DFT results

| Crystal | Symmetry | System | Functional | Remark | Result |
|---|---|---|---|---|---|
| AgRuCa$_2$O$_6$ | R3, #146 | - | HISS | - | calculated largest E$_g$ near the Fermi energy 1.857 eV; calculated energy gap between occupied and unoccupied states 1.857 eV; largest on-site spin moment 1.749 μ_B |
| RuCaAsF | P4/nmm, #129 | (100) surface plane, d$_{slab}$ = 6.0 Å | hybrid DFT (HSE06) | - | D(E) averaged from about 0.2 eV below to about 0.2 eV above E$_F$ 0.150 states/eV per atom |
| cerium disilicide | I4$_1$/amd, #141 | (110) surface plane, d$_{slab}$ = 7.1 Å | r2SCAN+SOC | doubtful: the average over energy may be far from the value at the Fermi level itself, and can even change the other way | D(E) averaged from about 0.2 eV below to about 0.2 eV above E$_F$ 2.029 states/eV per atom |
| Nb$_{11}$Ta | P2/m, #10 | - | hybrid DFT (HSE06) | - | calculated energy gap 0.00 eV |
| ordered Sb$_2$Se$_{0.5}$Te$_{2.5}$ | Imm2, #44 | - | DFT (r2SCAN) | - | calculated energy gap 0.00 eV |
| WVS4 | Cm | sheet, 1 layer | rev-vdW-DF2 | - | cleaving energy 0.43 J m⁻² |
| lutetium(III) telluride | Fddd, #70 | (010) surface plane, d$_{slab}$ = 11.9 Å | DFT (r2SCAN) | - | surface formation energy 0.40 J m⁻² |
| hexagonal YH$_3$O$_3$ | P6$_3$/m, #176 | (0001) surface plane, d$_{slab}$ = 8.7 Å | vdW-DF3-opt1 | doubtful: it includes the strain energy of another functional's geometry | surface formation energy 0.88 J m⁻² |
| K$_2$Rb$_4$AsP | C2/m, #12 | - | DFT-PBEsol | - | formation energy from the elements -0.24 eV per atom |
| Cu$_5$Pd$_7$ | C2/m, #12 | (100) surface plane, d$_{slab}$ = 3.6 Å | DFT (r2SCAN) | doubtful | D(E) averaged from about 0.2 eV below to about 0.2 eV above E$_F$ 1.158 states/eV per atom |
| ZnCd$_3$S$_3$Te | R3m, #160 | Se incorporated on the Te sublattice, substitution level 1/4 | DFT-PBEsol | - | ΔE$_{sub}$ -0.63 eV |
| SnInLa$_2$Ca$_2$Ge$_4$ | P2/m, #10 | - | DFT (r2SCAN) | - | crystal density 5.748 g/cm³; mean nearest-neighbor separation 2.853 Å; a 7.486 Å; b-axis lattice constant 4.458 Å; unit-cell edge length c 7.641 Å; conventional unit-cell parameter β 92.27 deg |
| Mo$_4$C$_3$Si | Pmm2, #25 | Ga incorporated on the Si sublattice, substitution level 1/4 | DFT-PBEsol | - | D(E) averaged from about 0.4 eV below to about 0.4 eV above E$_F$ 0.400 states/eV per atom |
| Zr6Al2P | P31m | neutral Al-on-P antisite, 54-atom cell | rVV10 | - | D(E) averaged from about 0.4 eV below to about 0.4 eV above E$_F$ 1.069 states/eV per atom |
| NaRbTeBr$_6$ | P312, #149 | (11$\bar{2}$0) surface plane, d$_{slab}$ = 11.0 Å | hybrid DFT (HSE06) | - | valence band maximum below the vacuum level 6.66 eV |
| Cs4AuHCl2 | P2/m | Se substituting for Cl (site 1 of 2), 1 in 8 | DFT-PBEsol | - | ΔE$_{sub}$ 3.09 eV |